amorphous oxide of Ga and Zn in the atomic ratio 2:1, Ga atom (with a share of the trapped electrons; neighbours O at 1.87, 1.89 and 1.97 Å; nearest metal Ga at 2.43 Å; 3.09 Å from the defect) at interstitial H (charge -1; as a hydroxyl; nearest metals Ga at 2.5 Å, Ga at 2.5 Å, Ga at 2.6 Å, Ga at 3.0 Å and Ga at 3.1 Å) by LAK ΔSCF on r²SCAN geometries (remark: not checked against measurements; a learned potential made the glass; metals trap two of the electrons; includes a lasting rearrangement of the glass; without the cell's charged background, about 0.2 eV higher per unit of positive charge) => Ga 2p XPS binding energy shift vs. the mean over Ga atoms in the defect-free film -0.38 eV
GeSe glass, one He atom, at one cell's bottleneck, in a ring of 11 Ge and 8 Se atoms, centred 2.29 Å from the nearest atom of the undisturbed glass, closest contact He to Ge 2.53 Å, at the transition state by r²SCAN+rVV10 (remark: a learned potential made the glass) => highest harmonic frequency from the guest-only partial Hessian 540 1/cm, rigid-host harmonic frequency ω of guest mode 2 (in descending order of frequency) 300 1/cm
magnesium and tungsten co-doped AlN, rocksalt phase, at 25% and 8.33% of the cation sites, respectively, unstressed, disorder represented by a single Al32Mg12W4N48 quasirandom cell by r²SCAN+rVV10 (remark: this method missed its lab check) => energy difference from the wurtzite phase, E − E_wurtzite 62.6 meV per formula unit
ZrSiO4 (I41/amd), vacancy of O next to interstitial H, charge 0, spin 1/2, about Cs symmetry, nucleus: O with 1 Si at 1.63 Å and 2 Zr at 2.18 to 2.20 Å, 2.18 Å from the atom with the most spin by r²SCAN on HSE06 geometries (remark: this charge is never the stable one; the sign means little, as η is near 1) => ¹⁷O nuclear quadrupole coupling e²Qq/h 2.67 MHz
CuAu-I ordered InGaAs2 (P-4m2), Be on Ga's site, In and Ga in alternate (001) planes (the real alloy is mostly random), charge -1, D2d symmetry, atom: the defect's Be, with 4 As as neighbours by r2SCAN meta-GGA => Einstein wavenumber ν̃_E in the stiffest direction with the remaining atoms held fixed 415 1/cm, second-highest vibrational wavenumber from the single-atom partial Hessian (all other atoms frozen) 414 1/cm, single-atom vibrational frequency in the softest direction with all other atoms frozen 410 1/cm
O at a Σ = 19 (116)[1-10] symmetric tilt GB in body-centred cubic W, one solute per 0.62 nm² of boundary area by r2SCAN meta-GGA (remark: not checked against measurements; the host has moments that may be an artifact) => free-surface segregation energy of an interstitial solute in bulk tungsten (W), solute at its post-cleavage position without relocation (negative if favourable) -5.03 eV
amorphous oxide of Ga and Zn in the atomic ratio 1:5, O atom (neighbours Zn at 1.97 Å (which has 4 O), Zn at 1.97 Å (5 O), Zn at 1.98 Å (4 O), Zn at 2.05 Å (5 O); 2.53 Å from the defect) at interstitial H (charge -1; as H on metal; nearest metals Zn at 1.6 Å, Zn at 1.7 Å, Zn at 2.7 Å, Zn at 2.9 Å and Zn at 3.0 Å) by HSE06 ΔSCF on r²SCAN geometries (remark: not checked against measurements; a learned potential made the glass; usually not the lowest form at this charge; includes a lasting rearrangement of the glass; without the cell's charged background, about 0.2 eV higher per unit of positive charge) => O 1s XPS binding energy shift vs. the mean over O atoms in the defect-free film -1.03 eV
a Si dangling bond (backed by three C) near the interface of SiO2 on the polar faces of 4H-SiC (model 3), 0.6 Å into the 4H-SiC from interface 1, the Si face, (0001), of 4H-SiC against SiO2, total charge 0, reaction: Si-H → bare Si + H on a nearby anion by r2SCAN meta-GGA (remark: one path at one site in one model; only H's modes are counted, with one too many at the saddle; the same calculation in HSE06 missed its lab check) => zero-point energy correction to the forward activation energy, with hydrogen -0.080 eV, ZPE(TS) − ZPE(initial state), D isotope -0.057 eV, zero-point vibrational energy correction to the reverse activation barrier, ordinary hydrogen (¹H) -0.125 eV, zero-point vibrational energy correction to the reverse activation barrier, deuterium isotope -0.089 eV, reaction ZPE change, products minus reactants, with ¹H 0.045 eV, reaction ZPE change, products minus reactants, with D 0.032 eV
diamond cubic elemental silicon (No. 227), Bi_Si–Pt_Si center, charge 0, spin 1/2, about Cs symmetry, nucleus: Bi with 3 Si at 2.62 to 2.63 Å and 1 Pt at 2.65 Å, part of the defect, 2.65 Å from the atom with the most spin by DD-PBE0 on HSE06 geometries (remark: the ground state is unsure; the isotropic part lacks core polarization) => ²⁰⁹Bi isotropic hyperfine coupling constant A_iso 3543 MHz, b for ²⁰⁹Bi (A∥ = a + 2b) 132 MHz
a-SiOₓ (x = 1.5, Si44O66 model), one Ar atom, min.-energy site, 1 cell, d(center–nearest atom) = 3.26 Å in pristine glass, min. contact d(Ar···O) = 3.27 Å by r²SCAN on r²SCAN+rVV10 geometries (remark: not checked against measurements; the glass is a bond-switching model) => incorporation energy relative to the isolated gas species (negative if bound) -0.06 eV
zinc-blende ZnSe (F-43m), Li on Zn's site next to Li on Zn's site, charge 0, Cs symmetry, local vibrational mode: the highest of 4 by RPBE at r²SCAN's lattice => ω_harm (64-site cell, 1 k-point) 527 1/cm
amorphous In-Ga-Zn-O (In:Ga:Zn = 1:2:1), O atom (bonded to 1 In, 2 Ga and 1 Zn; 3.71 Å from the defect) at an O vacancy with one H 3.9 Å away (charge -1; as H on metal; the missing O was bonded to 1 In, 2 Ga and 1 Zn; the metals nearest to the vacant site are Ga at 1.8 Å, In at 2.0 Å, In at 2.2 Å, Zn at 2.5 Å and In at 3.2 Å) by r2SCAN meta-GGA (remark: not checked against measurements; a learned potential made the glass; the structure isn't a minimum in HSE06; metals trap two of the electrons, and in HSE06 such forms are almost never as stable as charge +1; without the cell's charged background, about 0.2 eV higher per unit of positive charge; with the core hole its sign may differ) => initial-state oxygen 1s core-electron binding energy minus its mean value in the film without defects -0.08 eV, O 1s BE shift (initial state only, same atom, defective minus pristine) 0.02 eV
abstraction VCl4(g) + CH3(g) → VCl3(g) + CH3Cl(g) by PBE0-D3(BJ)//ωB97X-D3(BJ) (remark: the same calculation in ωB97M-V missed its lab check on transition metals' reaction enthalpies) => heat of reaction ΔH at 298 K -62.7 kJ/mol
monoclinic hafnium(IV) oxide, point defect Se_O, charge +1, spin 1/2, on the O site with 3 Hf at a mean 2.08 Å, about C1 symmetry, nucleus: Se with 2 O at 2.44 to 2.55 Å and 4 Hf at 2.49 to 2.91 Å, part of the defect and with the most spin by PBEsol on HSE06 geometries (remark: this charge is never the stable one) => Voronoi spin population of the atom 0.477 electrons
reaction Ru(tmm)(CO)3* → Ru(CH2C(CH)CH2)(CO)3* + H* on Al-terminated RuAl(100) precovered with 3.1 CH3CH(CH2)CH3 per nm², 1.61 nm² cell, tmm: trimethylenemethane by harmonic transition-state theory on RPBE//rev-vdW-DF2 (remark: may be too fast, as any rise to the separated fragments isn't counted) => common logarithm of the reaction probability per surface collision from the gas phase at 300 °C, layer blocking not included -32.4
amorphous In-Ga-Zn-O (In:Ga:Zn = 1:3:6), Zn atom (bonded to 3 O; 1.44 Å from the defect) at an O vacancy with one H 4.2 Å away (charge -1; as H on metal; the missing O was bonded to 1 Ga and 3 Zn; the metals nearest to the vacant site are Zn at 1.4 Å, Zn at 1.4 Å, Zn at 1.6 Å, Zn at 3.4 Å and Zn at 3.4 Å) by LAK on r²SCAN geometries (remark: such values missed their lab check; a learned potential made the glass; metals trap two of the electrons, and in HSE06 such forms are almost never as stable as charge +1) => ⁶⁷Zn quadrupole coupling constant (C_Q) 21.8 MHz
reaction HI* → H* + I* on Rh(111) precovered with 2.5 Me-amd per nm², 1.57 nm² cell, Me-amd: N,N'-dimethylacetamidinate by r²SCAN+rVV10//rev-vdW-DF2 (remark: not checked against measurements; the slab's lower magnetic state isn't used) => surface reaction energy ΔE, each adsorbate in its own cell -2.28 eV
clean (111)B surface of InAs with 2×2 reconstruction, reaction PH2C(CH3)3(g) → PHC(CH3)3* + H* (dissociative adsorption) at two atoms of one trimer (bare As and bare As), in-plane supercell area 1.92 nm² by transition-state theory on HSE06-D3(BJ)//r²SCAN+rVV10 (remark: r2SCAN+rVV10 missed its lab check on barriers; a lower path may exist) => log10 of the rate constant in s⁻¹ from the adsorbed state at 400 °C 2.5, log10 of the rate constant in s⁻¹ from the adsorbed state at 550 °C 4.5, log10 of the rate constant in s⁻¹ from the adsorbed state at 700 °C 5.8
rhombohedral IGZO (No. 160), point defect As_Ga, ordered structure, neutral charge state, defect concentration 1×10²⁰ cm⁻³ by HSE06 (partly with r²SCAN force constants) + T-matrix and Boltzmann transport (remark: the same calculation in r2SCAN missed its lab check; the real, disordered material conducts heat much less well) => average defect scattering rate of 0.5 THz phonons from the force-constant difference alone 0.072 ns⁻¹, average defect scattering rate of 1 THz phonons from the force-constant difference alone 1.6 ns⁻¹, average defect scattering rate of 1.5 THz phonons from the force-constant difference alone 17 ns⁻¹
monoclinic ZrO2 (P21/c), Mn on Zr's site, charge +2, spin 1/2, about C1 symmetry, nucleus: O with 3 Zr at 2.16 to 2.23 Å, 2.96 Å from the atom with the most spin by PBEsol on HSE06 geometries (remark: the ground state is unsure; may be spin-contaminated) => isotropic part of the ¹⁷O hyperfine tensor 24.4 MHz, axial component of the ¹⁷O hyperfine tensor, (A∥ − A_iso)/2 82.5 MHz, ¹⁷O nuclear quadrupole coupling e²Qq/h -7.76 MHz, Voronoi spin population of the atom -0.550 electrons
interstitial F at the Si-terminated NiSi2(111)–Ta-terminated WC-type TaN(0001) coincidence boundary, one impurity atom per 0.88 nm², near-coincidence match of 7:12 surface cells, in-plane rotation 10.9°, misfit accommodated by straining TaN -1% and -1% by DFT (PBEsol) (remark: not checked against measurements; an idealized interface, with no sites tried inside the TaN) => segregation energy for the energetically preferred site, interstitial solute in bulk NiSi2 as reference (negative = stable segregation) -1.49 eV
3C-carborundum, B_C–B_Si center, 3C polytype, charge +1, spin 1/2, about Cs symmetry, nucleus: C with 4 Si at 1.88 to 1.89 Å, 6.16 Å from the atom with the most spin, mean of 2 alike by DD-PBE0 on HSE06 geometries (remark: probably depends on the cell's size) => ¹³C isotropic hyperfine parameter a_iso 2.26 MHz, anisotropic ¹³C HFC A_aniso (A∥ = A_iso + 2A_aniso) 2.40 MHz, Voronoi spin population of the atom 0.021 electrons
initially bare InP(110), after adsorbing 8.2 Br per nm², 1.47 nm² cell by r²SCAN+rVV10 (remark: a rebuilt layer, which a real surface needn't reach; from a provisional projection) => baseline mean ICOHP per surviving In–P back bond, prior to modification, surface In that goes on to bond 1 added Br -4.33 eV, back-bond strength as mean ICOHP after modification, intact In–P bonds of surface In bonded to 1 added Br -3.49 eV
ferroelectric LiNbO3 (R3c), K on Li's site by r2SCAN meta-GGA (remark: this charge state isn't settled) => QTAIM charge of the K atom with the defect in the -1 charge state 0.78 e